Computed values

amorphous HfO2 with 6.7 OH per nm², reaction C3H7Cl2OSi* + H* → C3H8Cl2OSi at a full inhibitor layer of trichloro(propyl)silane (bound by Si(nPr)Cl3 + H* → SiC3H7Cl2* + HCl; 2.5 per nm²), 1.19 nm² cell by transition-state theory on HSE06-D3(BJ)//r2SCAN+rVV10 (remark: r2SCAN+rVV10 missed its lab check on layers' densities and losses; one patch of a glass that a learned potential made) → Arrhenius activation energy of the forward reaction at 250 °C 1.06 eV, lg(k_forward/s⁻¹) at 250 °C 2.4, log k_b (base 10, backward reaction, s⁻¹) at 250 °C 12.8, Arrhenius-form activation energy for release of the gaseous product from the surface at 250 °C 1.49 eV, base-10 logarithm of the product desorption rate constant in s⁻¹ at 250 °C 4.5
low quartz (SiO2), complex formed by silicon-site boron and silicon-site gallium, charge -1, spin 1/2, about C1 symmetry, nucleus: Si with 4 O at 1.60 to 1.62 Å, 3.56 Å from the atom with the most spin by PBEsol on HSE06 geometries → Voronoi atomic spin population ρ 0.002 electrons
an isolated pair of neutral Mn and Cu atoms, lowest electronic state found, relative to the separate atoms by scalar-relativistic LDA (remark: not checked against measurements) → pair interaction energy at an interatomic distance of 2 Å -1.789 eV, pair interaction energy at an interatomic distance of 2.2 Å -2.123 eV
clean copper (111) surface, reaction Hf(NEtMe)4 → C12H31HfN4* + H* (by C-H scission; Hf(NEtMe)4 = tetrakis(ethylmethylamido)hafnium) at a full inhibitor layer of pyridine (bound by pyridine → C5H4N* + ½ H2; 4.7 per nm²), supercell area of 1.48 nm² by r2SCAN+rVV10 (remark: the inhibitors move aside, over an unknown barrier) → transition-state Bader charge of the reacting Cu atom 0.20 e, transition-state Bader charge of the reacting C atom -0.19 e, transition-state Bader charge of the reacting H atom -0.15 e
CoSi (space group P213, no. 198), oxygen displaced off-center from the silicon lattice site by r2SCAN + defect scattering theory (remark: not checked against measurements; only the initial slope, as a whole at.% may add far less; it's magnetic in only some functionals; may not be converged with the cell's size) → specific residual resistivity (dilute limit) 1500 μΩ cm per at.%
Si-O cleavage in Si(OH)3-OPO(OH)2 (cluster model of PSG, etchant: H3PO4, solvent: water), 3 extra explicit H2O, [etchant] = 1 M, associative pathway by ωB97M-V/C-PCM//B3LYP-D4 (remark: this method missed its lab check; the change with temperature is unreliable) → log10(k_Eyring/s⁻¹) per bond at 80 °C with 1 mol/L etchant 8.3, log10(k_Eyring/s⁻¹) per bond at 160 °C with 1 mol/L etchant 6.9
tetragonal SrTiO3(001) (clean, SrO-terminated), etch step CF3I(g) → CF3 (on 1 O and 2 Sr) + I (on 2 Sr) (CF3I breaking its C-I bond), cell area 1.21 nm² by HSE06-D3(BJ)//r2SCAN+rVV10 (remark: not checked against measurements) → barrier height measured from the adsorbed state 2.01 eV, transition state energy with respect to the separated reactants 0.93 eV, E_b,rev 4.88 eV
Ag (space group Fm-3m, no. 225), rhodium substitutional, 108-atom host supercell by r²SCAN → local magnetic moment on Rh 0.00 Bohr magnetons
MoO2Cl2 adsorbed on a free monolayer of MoS2, with one top S in 16 missing, coverage 0.72 per nm², intact by HSE06-D3//r2SCAN+rVV10 (remark: not checked against measurements; at best metastable, as a reacted form is lower in r2SCAN+rVV10) → adsorption energy, defined as E(adsorbate/surface) − E(surface) − E(free adsorbate) -0.80 eV
Ga2Mg (space group P63/mmc, no. 194), r2SCAN-relaxed structure by r2SCAN + Boltzmann transport with a constant mean free path (remark: not checked against measurements) → transverse ordinary magnetoresistance Δρ/ρ_0 (three-axis mean, B × mean free path = 100 T·nm) 2.1 %, transverse ordinary magnetoresistance Δρ/ρ_0 (three-axis mean, B × mean free path = 1000 T·nm) 59 %, relative resistivity change from orbital motion in a longitudinal magnetic field, averaged over three axes at Bℓ = 100 T nm 0.64 %, relative resistivity change from orbital motion in a longitudinal magnetic field, averaged over three axes at Bℓ = 1000 T nm 11 %
TiSi2 (space group Fddd, no. 70), B_i migration, a shortest, b intermediate, c longest by RPBE on rescaled r2SCAN geometries (remark: not checked against measurements; by separate channels that join only at a higher energy) → classical (001) in-plane migration barrier (no ZPE) 1.61 eV, diffusion barrier in the (001) plane with r2SCAN zero-point correction 1.57 eV
CH3C(N)NC adsorbed on Al/Co-terminated CoAl(110) by rev-vdW-DF2 (remark: the program warned about an electronic state) → net charge of the adsorbed species by Bader analysis -1.63 e, adsorption-induced work function change at a coverage of one adsorbate per 0.91 nm² -0.35 eV, ω_max of the adsorbate (harmonic) 3051 cm^-1
first intermediate in the aqueous cleavage of the Si-O bond of Si(OH)F2-OSiH3 (a cluster model of SiO2) by F⁻, 2 further explicit waters, etchant at 1 mol/L, associative path; at this point: adduct by ωB97M-V/SMD//B3LYP-D4 → Wiberg bond index (WBI) for the Si-O bond to the departing group 0.66, intrinsic atomic orbital partial charge on the central silicon atom 2.00 e, charge of the departing O atom in the intrinsic atomic orbital basis -1.02 e
w-Al0.75Sc0.25N:Ga with Ga at 16.7% of cation sites, (0001) film, +2% biaxial strain, one Al28Sc12Ga8N48 SQS by r²SCAN (remark: not checked against measurements) → a-axis lattice parameter 3.296 Å, cell length c 4.964 Å
exchange reaction MoCl5(g) + BH3(g) → MoHCl4(g) + BH2Cl(g) by transition-state theory with Eckart tunneling on r2SCAN-D4//ωB97X-D3(BJ) (remark: not checked against measurements; in ωB97M-V at 300 °C it's limited by collisions, so only an upper bound; overstated, as the saddle lies below the reactants) → base-10 logarithm of the limiting high-pressure rate constant k_∞ in cm³ molecule⁻¹ s⁻¹ at 100 °C -9.3, base-10 logarithm of the limiting high-pressure rate constant k_∞ in cm³ molecule⁻¹ s⁻¹ at 200 °C -9.7, base-10 logarithm of the limiting high-pressure rate constant k_∞ in cm³ molecule⁻¹ s⁻¹ at 300 °C -10.2, base-10 logarithm of the limiting high-pressure rate constant k_∞ in cm³ molecule⁻¹ s⁻¹ at 400 °C -10.5
parallel-aligned WSe2 bilayer undergoing in-plane interlayer translation from AbA BcB to AbA CaC registry, with +1% biaxial strain applied, stacking notation starts at the bottom, capitals mark anions by rev-vdW-DF2 (remark: the same calculation in r2SCAN+rVV10 missed its lab check; sensitive to the choice of valence shells) → width of a shear domain wall in the Frenkel–Kontorova model 3.91 nm